Simulation summary

Ti3Zn2Ga (P4/mmm), +0.75% biaxial strain in the (001) plane
functional: HSE06 hybrid DFT
calculated energy band gap: 0.00 eV

ordered Ba2Zn0.5Cd0.5 (No. 65)
functional: optB86b-vdW
DOS near EF (about ±0.2 eV): 1.085 states/eV per atom

ordered In0.25Ga0.75Se0.875S0.125 (No. 156), +1% biaxial strain in the (0001) plane
functional: rVV10
remark: doubtful: the gap is so narrow that the bands may be crossed or inverted
calculated energy band gap: 0.05 eV

LuMoO4Cl (P-1), -1% biaxial strain in the (001) plane
functional: optPBE-vdW
average volume per atom: 17.0 Å³ per atom

CuPt-ordered GaP0.5As0.5 (No. 160)
functional: RPA@r2SCAN
ΔEf: -0.47 eV per atom

ordered Si0.5Ge0.5Cl2 (No. 31), +1% biaxial strain in the (100) plane
functional: DFT-LDA
remark: without LO-TO splitting
ω_max(Γ): 607 cm⁻¹

InGa4P3As2 (Imm2)
functional: PET-OMAD-S (machine-learned potential)
lowest optical phonon frequency at Γ (imaginary shown as negative): 58.06 cm⁻¹

TaIr2Ga (No. 139)
functional: r2SCAN meta-GGA
ρ_calc: 17.60 g/cc
mean nearest-neighbour distance: 2.734 Å
a-axis lattice constant: 4.021 Å
c: 7.413 Å
mean bond length between the Ta site and its 12 nearest neighbours: 2.771 Å

Cu3Ni (No. 25), on the lattice of Cu3Al
functional: MS-PBEl
DOS near EF (about ±0.2 eV): 0.510 states/eV per atom
average Fermi velocity: 4.472 10⁵ m/s

Rb5NaH6 (No. 189)
functional: DFT-LDA
hole effective mass (harmonic mean over directions): 1.764 m_0
excess enthalpy over a mechanical mixture of P63/mmc NaH and P63/mmc RbH: 24.9 meV/atom

Al7P3As2Sb2 (No. 160)
functional: DFT (PBEsol)
average volume per atom: 23.4 Å³ per atom

Pb2SnS2Te (No. 164)
functional: SCAN
remark: doubtful
hole effective mass (harmonic mean over directions): 0.094 m_0

BaCaPI (No. 160)
functional: ωB97X
calculated energy band gap: 6.66 eV

ordered Ga0.4Al0.2In0.4N (No. 160)
functional: DFT (PBEsol)
average volume per atom: 12.8 Å³ per atom

Ca6PtAg (No. 38)
functional: DFT (PBEsol)
bulk modulus B: 27 GPa

SnCN2 (P63/mmc)
functional: r2SCAN meta-GGA
ρ_calc: 4.011 g/cc
mean nearest-neighbour distance: 1.569 Å
a-axis lattice constant: 3.896 Å
c: 9.997 Å
mean bond length between the Sn site and its 6 nearest neighbours: 2.583 Å

FeAu2Sb (I4/mmm)
functional: TM
remark: not the ground state
calculated energy band gap: 0.00 eV

CsAlC2S5O (No. 1)
functional: mBJ
calculated energy band gap: 1.87 eV

ordered Mg0.5Cd0.5PbP2 (No. 82)
functional: SevenNet-l3i5 (machine-learned potential)
average volume per atom: 28.0 Å³ per atom

WMo2Cr (No. 123)
functional: DFT (PBEsol)
remark: without LO-TO splitting
ω_max(Γ): 262 cm⁻¹

ordered Zr0.5Ti0.5PtSi (No. 115), -2.4% biaxial strain in the (100) plane
functional: MS1
average volume per atom: 17.3 Å³ per atom

Mg2Sc6BO (No. 225)
functional: r2SCAN meta-GGA
remark: doubtful: the average over energy may be far from the value at the Fermi level itself, and can even change the other way
DOS near EF (about ±0.2 eV): 1.032 states/eV per atom

Nb4PdAg (No. 65)
functional: HISS+SOC
calculated energy band gap: 0.00 eV

ordered AgCa0.5Sr0.5Cl3 (No. 146)
functional: r2SCAN meta-GGA
remark: without LO-TO splitting
ω_max(Γ): 233 cm⁻¹

YMn2Sn2 (No. 69)
functional: SevenNet-l3i5 (machine-learned potential)
maximum zone-centre vibrational frequency of the computational cell: 242.8 cm⁻¹

LiH2I (No. 11)
functional: r2SCAN+D3(BJ)
remark: without LO-TO splitting
ω_max(Γ): 4343 cm⁻¹

Y10PN (No. 10)
functional: PET-MAD-S 1.6 (machine-learned potential)
ΔEf: -0.53 eV per atom

Pd7Cd (No. 225)
functional: GFN1-xTB (tight binding)
Voigt–Reuss–Hill shear modulus: 16.88 GPa
Young's modulus (Voigt–Reuss–Hill average): 48.44 GPa
C11: 138.3 GPa
C12: 117.5 GPa
C44: 23.29 GPa
ν (Hill average): 0.435

Ca3SnSe4 (No. 123)
functional: HSE06 hybrid DFT
average volume per atom: 26.6 Å³ per atom

RuPd5 (P-62m)
functional: rSCAN
remark: doubtful: it includes the strain energy of another functional's geometry
ΔEf: 0.16 eV per atom

ZnPbBi2 (I-42d)
functional: PET-OMat-S (machine-learned potential)
remark: without LO-TO splitting
ω_max(Γ): 156 cm⁻¹

ordered WS1.25Se0.75 (No. 156), at 0.5 GPa
functional: r2SCAN+D3(BJ)
lowest optical phonon frequency at Γ (imaginary shown as negative): 17.92 cm⁻¹